Simulation summary

amorphous In-Ga-O with In:Ga = 1:1, Ga atom (bonded to 4 O; 2.92 Å from the defect) at an O vacancy with one H 3.2 Å away (charge -1; as H on metal; the missing O was bonded to 1 In and 2 Ga; the metals nearest to the vacant site are In at 1.7 Å, Ga at 1.7 Å, Ga at 2.2 Å, Ga at 2.6 Å and Ga at 3.5 Å) by HSE06 on r2SCAN geometries (remark: such values missed their lab check; a learned potential made the glass; metals trap two of the electrons, and in HSE06 such forms are almost never as stable as charge +1; includes a lasting rearrangement of the glass) -> quadrupole coupling C_Q of ⁷¹Ga 10.0 MHz
amorphous InGaZnO_x (In/Ga/Zn molar ratio 1/1/2), Ga atom (bonded to 4 O; 3.73 Å from the defect) at an O vacancy with one H 3.7 Å away (charge -1; as H on metal; the missing O was bonded to 2 Ga and 1 Zn; the metals nearest to the vacant site are Zn at 1.4 Å, In at 1.9 Å, Zn at 2.3 Å, Ga at 3.0 Å and Zn at 3.3 Å) by DFT (r2SCAN) (remark: such values missed their lab check; a learned potential made the glass; metals trap two of the electrons, and in HSE06 such forms are almost never as stable as charge +1) -> quadrupole coupling C_Q of ⁷¹Ga -10.9 MHz, field-gradient asymmetry η 0.52
amorphous Ga-Zn-O with Ga:Zn = 5:1, Ga atom (bonded to 5 O at 1.90 to 2.01 Å), melt-quench model no. 8, without defects by DFT (r2SCAN) (remark: such values missed their lab check; a learned potential made the glass) -> quadrupole coupling C_Q of ⁷¹Ga 6.8 MHz, field-gradient asymmetry η 0.17
amorphous Ga-Zn oxide (Ga:Zn = 2:1), Ga atom (bonded to 4 O; 3.53 Å from the defect) at an O vacancy with one H 2.0 Å away (charge -1; as H on metal; the missing O was bonded to 2 Ga and 2 Zn; the metals nearest to the vacant site are Ga at 1.5 Å, Zn at 1.6 Å, Ga at 2.0 Å, Zn at 2.7 Å and Zn at 2.8 Å) by HSE06 on r2SCAN geometries (remark: such values missed their lab check; a learned potential made the glass; metals trap two of the electrons) -> quadrupole coupling C_Q of ⁷¹Ga -22.8 MHz
amorphous In-Ga-Zn oxide (In:Ga:Zn = 1:3:6), Ga atom (bonded to 5 O; 3.55 Å from the defect) at interstitial H (charge -1; as H on metal; nearest metals Zn at 1.6 Å, In at 2.2 Å, Zn at 2.6 Å, Ga at 2.7 Å and Ga at 3.1 Å) by DFT (r2SCAN) (remark: such values missed their lab check; a learned potential made the glass; usually not the lowest form at this charge; includes a lasting rearrangement of the glass) -> quadrupole coupling C_Q of ⁷¹Ga 14.7 MHz, field-gradient asymmetry η 0.51
amorphous Ga-Zn-O with Ga:Zn = 1:1, Ga atom (bonded to 4 O at 1.83 to 1.89 Å), melt-quench model no. 5, without defects by HSE06 on r2SCAN geometries (remark: such values missed their lab check; a learned potential made the glass) -> quadrupole coupling C_Q of ⁷¹Ga 23.9 MHz
a-InGaZnO4 model prepared by cooling at 3 K/ps, Ga atom (bonded to 4 O; to 5 O without the defect; 3.20 Å from the defect) at an O vacancy holding one H (charge -1; as H on metal; the missing O was bonded to 1 In, 1 Ga and 2 Zn; nearest metals Zn at 1.3 Å, Ga at 1.9 Å, Zn at 1.9 Å, In at 2.6 Å and Ga at 3.2 Å) by DFT (r2SCAN) (remark: such values missed their lab check; a learned potential made the glass; it may ionize in a larger cell; metals trap two of the electrons, and in HSE06 such forms are almost never as stable as charge +1) -> quadrupole coupling C_Q of ⁷¹Ga -17.4 MHz, field-gradient asymmetry η 0.69
amorphous InGaZnO_x (In/Ga/Zn molar ratio 1/1/4), Ga atom (bonded to 4 O; 3.69 Å from the defect) at interstitial H (charge +1; as a hydroxyl; nearest metals Zn at 2.4 Å, In at 2.5 Å, Zn at 2.5 Å, In at 2.6 Å and Zn at 2.7 Å) by DFT (r2SCAN) (remark: such values missed their lab check; a learned potential made the glass; includes a lasting rearrangement of the glass) -> quadrupole coupling C_Q of ⁷¹Ga -27.3 MHz, field-gradient asymmetry η 0.39
amorphous InGaZnO_x (In/Ga/Zn molar ratio 3/1/1), Ga atom (bonded to 5 O; to 6 O without the defect; 2.24 Å from the defect) at an O vacancy holding two H (charge +2; as one H on metal and a hydroxyl; the missing O was bonded to 1 In and 2 Ga; nearest metals Ga at 1.9 Å, Ga at 2.2 Å, In at 2.8 Å, In at 3.4 Å and In at 3.5 Å) by HSE06 on r2SCAN geometries (remark: such values missed their lab check; a learned potential made the glass) -> quadrupole coupling C_Q of ⁷¹Ga 22.3 MHz
amorphous InGaZnO_x (In/Ga/Zn molar ratio 1/4/1), Ga atom (bonded to 5 O; 2.61 Å from the defect) at interstitial H (charge -1; as H on metal; nearest metals Ga at 1.5 Å, Ga at 2.6 Å, Ga at 2.6 Å, In at 2.9 Å and Zn at 3.2 Å) by LAK on r2SCAN geometries (remark: such values missed their lab check; a learned potential made the glass; usually not the lowest form at this charge; includes a lasting rearrangement of the glass) -> quadrupole coupling C_Q of ⁷¹Ga 20.5 MHz
amorphous In-Ga-Zn oxide (In:Ga:Zn = 1:3:2), Ga atom (bonded to 4 O; to 5 O without the defect; 2.00 Å from the defect) at an O vacancy (charge 0; the missing O was bonded to 1 In, 1 Ga and 2 Zn; nearest metals In at 1.5 Å, Zn at 1.8 Å, Ga at 2.0 Å, Zn at 2.5 Å and Ga at 3.6 Å) by LAK on r2SCAN geometries (remark: such values missed their lab check; a learned potential made the glass) -> quadrupole coupling C_Q of ⁷¹Ga 17.6 MHz
amorphous Ga2O3, Ga atom (bonded to 5 O at 1.85 to 2.07 Å), defect-free, quenched sample 6 by HSE06 on r2SCAN geometries (remark: such values missed their lab check; a learned potential made the glass) -> quadrupole coupling C_Q of ⁷¹Ga -20.6 MHz
amorphous In-Ga-O with In:Ga = 1:2, Ga atom (bonded to 5 O; 2.80 Å from the defect) at interstitial H (charge -1; as a hydroxyl; nearest metals Ga at 2.4 Å, Ga at 2.5 Å, Ga at 2.7 Å, Ga at 2.8 Å and In at 3.2 Å) by HSE06 on r2SCAN geometries (remark: such values missed their lab check; a learned potential made the glass; it may ionize in a larger cell; metals trap two of the electrons, and in HSE06 such forms are almost never as stable as charge +1) -> quadrupole coupling C_Q of ⁷¹Ga -23.7 MHz
amorphous InGaZnO_x (In/Ga/Zn molar ratio 2/3/1), Ga atom (bonded to 4 O; 3.23 Å from the defect) at an O vacancy (charge +2; the missing O was bonded to 2 Ga and 1 Zn; nearest metals Ga at 2.0 Å, Zn at 2.1 Å, Zn at 2.7 Å, Ga at 3.2 Å and Ga at 3.2 Å) by DFT (r2SCAN) (remark: such values missed their lab check; a learned potential made the glass; includes a lasting rearrangement of the glass) -> quadrupole coupling C_Q of ⁷¹Ga 20.4 MHz, field-gradient asymmetry η 0.72
amorphous InGaZnO_x (In/Ga/Zn molar ratio 3/2/1), Ga atom (bonded to 5 O; 2.62 Å from the defect) at an O vacancy (charge +2; the missing O was bonded to 2 In, 1 Ga and 1 Zn; nearest metals In at 2.4 Å, In at 2.5 Å, Ga at 2.6 Å, Zn at 2.9 Å and Zn at 3.0 Å) by DFT (r2SCAN) (remark: such values missed their lab check; a learned potential made the glass) -> quadrupole coupling C_Q of ⁷¹Ga -14.5 MHz, field-gradient asymmetry η 0.44
amorphous Ga-Zn-O with Ga:Zn = 1:2, Ga atom (bonded to 5 O; 3.47 Å from the defect) at an O vacancy holding one H (charge +1; as H on metal; the missing O was bonded to 4 Zn; nearest metals Zn at 1.7 Å, Zn at 1.9 Å, Zn at 2.1 Å, Zn at 2.4 Å and Zn at 3.4 Å) by HSE06 on r2SCAN geometries (remark: such values missed their lab check; a learned potential made the glass) -> quadrupole coupling C_Q of ⁷¹Ga 21.5 MHz